Calculated properties

Calculations on CsTiSe2 (C2/c) with LAK (remark: doubtful: it includes the strain energy of another functional's geometry) yield a formation energy from the elements of -1.45 eV/atom.
With LDA, we obtain for CoTe$_{5}$ (No. 65) (remark: doubtful: it includes the strain energy of another functional's geometry) a formation energy from the elements of 0.05 eV/atom.